DFT results

[rev-vdW-DF2] Mo in place of one Si atom 1.9 Å below the Co/Si-terminated CoSi2(110) surface (remark: this method missed its lab check on pure metals): substitution energy of Mo for Si relative to bulk Mo and bulk Si = 0.62 eV, energy of segregation from the corresponding site 3.8 Å deep to this site (negative if favorable) = -0.12 eV